First-principles data

| Crystal | Symmetry | Functional | Remark | Magnetic moment [μ_B/atom] |
|---|---|---|---|---|
| triclinic MnRuO3(SO4) | P-1 | r2SCAN+U+rVV10 | the magnetic order is undecided | 0.20 |